{"formula": "ilmenite-type ZnSnO₃", "case": "(11-20) slab, 8.0 Å thick film", "xc": "DFT-r2SCAN", "valence band maximum below the vacuum level [eV]": 7.25}
{"formula": "CoGeTe", "sg": "Pbca", "case": "(001) slab, 16.5 Å thick film", "xc": "r²SCAN+rVV10", "valence band maximum below the vacuum level [eV]": 5.09}
{"formula": "Cs₂BaSn₂S₄", "sg": "C2/m", "case": "(010) slab, 8.3 Å thick film", "xc": "HISS", "valence band maximum below the vacuum level [eV]": 3.96}
{"formula": "GaAlBAs3", "sg": "Imm2", "case": "(100) surface, 11.3 Å film", "xc": "HSE03", "valence band maximum below the vacuum level [eV]": 4.98}
{"formula": "BaYNO", "sg": "Pca2₁", "case": "(100) slab, 10.7 Å thick film", "xc": "HISS", "valence band maximum below the vacuum level [eV]": 3.34}
{"formula": "Ruddlesden-Popper Ba₂SnO₄", "sg": "I4/mmm", "case": "(100) slab, 4.2 Å thick film", "xc": "HSE12", "valence band maximum below the vacuum level [eV]": 5.32}
{"formula": "SrCa4S5", "sg": "C2/m", "case": "(010) surface, 8.1 Å film", "xc": "WC", "valence band maximum below the vacuum level [eV]": 4.07}
{"formula": "Ti2N2S", "sg": "Cmc21", "case": "(010) surface, 11.8 Å film", "xc": "DFT-PBEsol", "valence band maximum below the vacuum level [eV]": 5.40}
{"formula": "SrThBr₆", "case": "sheet", "xc": "HISS", "valence band maximum below the vacuum level [eV]": 7.91}
{"formula": "Mg₂Zn₃S₄Se", "sg": "I-4m2", "case": "(100) slab, 3.9 Å thick film", "xc": "PBEsol+D3(BJ)", "valence band maximum below the vacuum level [eV]": 6.08}
{"formula": "TiGeTe₆", "sg": "C2/m", "case": "sheet, 2-layer", "xc": "HSE06+D3(BJ)", "valence band maximum below the vacuum level [eV]": 4.96}
{"formula": "CaPS₃", "sg": "C2/m", "case": "sheet, 2-layer", "xc": "DFT (LDA)", "valence band maximum below the vacuum level [eV]": 6.94}
{"formula": "K₆O₂Se", "sg": "P-31m", "case": "(11-20) slab, 10.3 Å thick film", "xc": "DFT-PBEsol", "valence band maximum below the vacuum level [eV]": 2.02}
{"formula": "CaP4", "sg": "P21/c", "case": "(010) surface, 10.3 Å film", "xc": "DFT-r2SCAN", "valence band maximum below the vacuum level [eV]": 4.65}
{"formula": "Na₃Sr₂CaSb₂Bi", "sg": "Amm2", "case": "(010) slab, 7.0 Å thick film", "xc": "vdW-DF2", "valence band maximum below the vacuum level [eV]": 3.32}
{"formula": "Li₂CaAg₂As₂", "sg": "R-3m", "case": "(10-11) slab, 11.2 Å thick film", "xc": "DFT-HSE06", "valence band maximum below the vacuum level [eV]": 3.75}